First-principles data

TiMnSi2 (titanium manganese silicide) (P21)
functional: PBEsol
volume: 12.9 Å³ per atom